r²SCAN gives O interstitial at the C-core Lomer dislocation in carborundum in F-43m, cubic (Burgers vector 1/2⟨110⟩, line along ⟨110⟩, glide plane (001), core structure: 5/7 ring, one defect per 12.3 Å of line) (remark: the crystal between the cell's cores is strongly sheared) a d_min(O–X) in bulk, X = any neighboring atom, charge state 0 of 1.40 angstrom, a Löwdin partial charge of O in the bulk for the 0 charge state of -0.58 e and a bulk defect relaxation volume (q = 0) of 10.3 Å^3.

r²SCAN gives interstitial O at the As core of the 90° Shockley partial in BAs in F-43m (Burgers vector 1/6⟨112⟩, line along ⟨110⟩, glide plane (111), core structure: glide set, with the double-period reconstruction, one defect per 13.5 Å of line) a shortest interatomic distance to O at the core in charge state -2 of 1.41 angstrom, a net atomic charge of O at the dislocation core from Löwdin population analysis, charge state -2 of -0.60 e, a distance from the dislocation core center to the most stable site, q = -2 of 2.3 angstrom and an excess Voronoi volume of its most stable site in the clean dislocation core, for charge state -2 of 6.2 %.

r²SCAN predicts that substitutional O on the Sb site at the Ga-core 30° Shockley partial in gallium(III) antimonide in F-43m, cubic (Burgers vector 1/6⟨112⟩, line along ⟨110⟩, glide plane (111), core structure: glide set, with its core atoms paired along the line, one defect per 17.3 Å of line) has a shortest interatomic distance to O at the core in charge state +1 of 1.94 angstrom, a net atomic charge of O at the dislocation core from Löwdin population analysis, charge state +1 of -0.68 e, a distance from the dislocation core center to the most stable site, q = +1 of 3.1 angstrom and an excess Voronoi volume of its most stable site in the clean dislocation core, for charge state +1 of 0.5 %.